First-principles data

According to DFT-r2SCAN, the (11-20) trigonal SnGeSiO6 surface (P312, #149) (7.2 Å thick film) (remark: doubtful: the cells may differ in a second way, such as a distortion that only some of them made, so their differences needn't come from the stated change) has a conduction band minimum below the vacuum level of 5.57 eV.
At the WC level, the (010) monoclinic HgZn2SSe2 surface (Cm, #8) (6.0 Å thick film) shows a conduction band minimum below the vacuum level of 3.79 eV.
According to DFT-HSE06, the (11-20) hexagonal ordered Ba0.5Ca0.5As surface (P-6m2, #187) (11.8 Å thick film) has a conduction band minimum below the vacuum level of 2.82 eV.
According to DFT-r2SCAN, the (010) surface of Na4TlI5 (Immm) (13.2 Å film) has a conduction band minimum below the vacuum level of 1.94 eV.
According to DFT-r2SCAN, the (010) monoclinic Al2O3 surface (C2/c, #15) (11.5 Å thick film) has a conduction band minimum below the vacuum level of 3.09 eV. As measured, Al2O3 (phase not stated) has an electron affinity of 1 eV.
At the HISS level, the (001) perovskite LaYO3 surface (8.8 Å thick film) shows a conduction band minimum below the vacuum level of 1.43 eV.
At the DFT (LDA) level, a (010) film of BaMgF4 (≈7 Å thick, F → H substitution at the outermost F sites) shows a conduction band minimum below the vacuum level of 2.52 eV.
At the DFT-r2SCAN level, the (110) surface of Sc4TiO4Se4 (C2/m) (10.1 Å film) shows a conduction band minimum below the vacuum level of 5.04 eV.
According to r2SCAN+D3(BJ), a sheet of trigonal HfSn2S6 (P-31m, #162) (1 monolayer) has a conduction band minimum below the vacuum level of 5.76 eV.
At the r2SCAN+rVV10 level, a sheet of monoclinic Sn2PtS6 (C2/m, #12) (thickness of 2 layers) shows a conduction band minimum below the vacuum level of 4.91 eV.
At the HISS level, the (110) tetragonal RbAgC2 surface (P4/mmm, #123) (15.8 Å thick film) shows a conduction band minimum below the vacuum level of 2.10 eV.
According to DFT-HSE06, the (11-20) hexagonal CuH surface (P63mc, #186) (8.5 Å thick film) has a conduction band minimum below the vacuum level of 3.48 eV.
At the DFT-PBEsol level, the (100) monoclinic CsTaSBr4 surface (C2, #5) (5.6 Å thick film) shows a conduction band minimum below the vacuum level of 4.53 eV.
According to DFT (LDA), the (100) tetragonal GaAs surface (P42/mnm, #136) (6.9 Å thick film) has a conduction band minimum below the vacuum level of 4.36 eV. In the lab, GaAs (F-43m) shows an electron affinity of 4 eV (single crystal, (100) face, photoemission yield spectroscopy).
According to DFT-PBEsol, a sheet of Hf2ZrS4Se2 has a conduction band minimum below the vacuum level of 5.17 eV.
At the TPSS level, a neutral Sn vacancy (V_Sn) (6-fold site) in a sheet of Sn2S3 (simulation box of 30 atoms) (remark: doubtful) shows a conduction band minimum below the vacuum level of 4.37 eV.
At the DFT-HSE06 level, the (10-10) surface of Na3LuCl6 (R-3) (8.1 Å film) shows a conduction band minimum below the vacuum level of 1.90 eV.
At the DFT-r2SCAN level, the (100) surface of Pb2CdS3 (Immm) (8.0 Å film) shows a conduction band minimum below the vacuum level of 3.17 eV.
At the DFT-HSE06 level, the (001) orthorhombic ZnO surface (Pnma, #62) (5.2 Å thick film) shows a conduction band minimum below the vacuum level of 3.08 eV. In the lab, ZnO (P63mc) shows an electron affinity of 4.3 eV (quoted as conduction band energy).
According to rSCAN, the (11-20) layered LiRhO2 surface (9.1 Å thick film) has a conduction band minimum below the vacuum level of 4.39 eV.
At the N12-SX level, the (11-20) surface of CdS (R3m) (4.1 Å film) shows a conduction band minimum below the vacuum level of 3.22 eV. Experiment gives CdS (P63mc) an electron affinity of 4.5 eV (n-type).
According to DFT-r2SCAN, a (11-20) film of PbSnTe2 (~9 Å thick ({110} of the parent cubic lattice), outermost Te replaced by Se) has a conduction band minimum below the vacuum level of 3.81 eV.
At the HISS level, the (10-11) A-type Y2O3 surface (P-3m1, #164) (5.5 Å thick film) shows a conduction band minimum below the vacuum level of 1.26 eV. Experimentally, Y2O3 (Ia-3) has an electron affinity of 1.84 eV.
At the DFT-r2SCAN level, a (11-20) film of RbCrVCl6 (thickness t ≈ 9 Å) shows a conduction band minimum below the vacuum level of 5.17 eV.